## iridium tribromide (R-3)
r²SCAN+D4 results
formation energy from the elements: -0.39 eV per atom
measured: IrBr3 (C2/m): formation enthalpy -177.8 kJ/mol (298.15 K)

## zirconium boride (I4_1/amd)
PBE results
formation energy from the elements: -0.96 eV per atom
measured: ZrB2 (hexagonal, P6/mmm): formation enthalpy -78 kcal/mol

## K2TeOF4 (Cmcm)
r²SCAN+rVV10 results
formation energy from the elements: -2.48 eV per atom

## tin monophosphide (P6_3/mmc)
optB86b-vdW results
formation energy from the elements: 0.06 eV per atom

## magnesium carbonate (R32)
HSE06 results
formation energy from the elements: -2.04 eV per atom
measured: MgCO3 (magnesite, R-3c): formation enthalpy -1095.8 kJ/mol (298.15 K)

## NbPS (Immm)
r²SCAN results
formation energy from the elements: -0.96 eV per atom

## KNa4F5 (R-3m)
r²SCAN+U results
formation energy from the elements: -2.93 eV per atom

## Cu3Mn4IrO12 (P1)
r²SCAN results
formation energy from the elements: -1.45 eV per atom